DFT results

At the r2SCAN+U shifted to the HSE06 gap level, Ac2ScMoO6 (P21/c) shows a RI (long-wavelength limit) of 2.21, a high-frequency relative permittivity of 4.90, a real refractive index (589 nm) of 2.29, a birefringence in the long-wavelength limit of 0.011, a double refraction for 589 nm light of 0.009 and an Abbe number V_d of 21.
According to DFT-r2SCAN, Pt4HfLa2Si3 (P-4m2, no. 115) has a density of states at the Fermi level with spin-orbit coupling of 0.54 per eV per atom and an E_coh with spin-orbit coupling of 5.97 eV atom⁻¹.
According to DFT-r2SCAN, Ba5Pt2O11 (C2/c, no. 15) has an average volume per atom of 15.6 Å3/atom.
According to DFT-r2SCAN, K2La2O7B2 (P2_1/c, no. 14) has a Pugh's ratio B/G of 2.19, a longitudinal elastic wave velocity (v_l) of 5.43 km s⁻¹, a shear-wave speed c_s of 2.90 km s⁻¹, a mean sound velocity v_m of 3.24 km s⁻¹, a θ_D of 398 K and a lower limit of lattice thermal conductivity of 1.1 W m-1 K-1.
According to r2SCAN+rVV10, C15H15N3O2S (P-1) has an electron DOS effective mass of 7.4 m_e, an electron effective density of states (Nc) at 300 K of 5e+20 cm^-3, an energy separation between the two lowest conduction bands of 0.00 eV, an effective mass of a hole (m*_h) of 3.3 m_e, a hole DOS effective mass of 3.8 m_e and a N_V (300 K) of 1.8e+20 cm^-3.
According to DFT-r2SCAN, TaV4Mo5 (P4/mmm) has a mean Bader atomic volume of tantalum of 15.0 Å3, a mean Bader atomic volume of vanadium of 10.9 Å3 and a mean Bader atomic volume of molybdenum of 17.9 Å3.
At the DFT-r2SCAN level, Y2ScPt4Ga3 (P-4m2) shows a resistivity × MFP, worst axis of 31.9 ×10⁻¹⁶ Ω m².
According to DFT-r2SCAN, AlAu11Ba (C2/m, no. 12) has a ratio of absorption cross-section to particle volume for a small sphere suspended in water at wavelengths of 400 to 700 nm of 25 μm²/μm³ and a ratio of absorption cross-section to particle volume for a small sphere suspended in water at wavelengths of 700 to 1350 nm of 3.7 μm²/μm³.